Crystal  System  Functional  Distance from central Se to ligand C [Å]  R_Se–Cl [Å]  C–Se–Cl angle [deg]
gaseous SePhCl  name: chloro(phenyl)selenium  ωB97X-D3(BJ)  1.901  2.169  98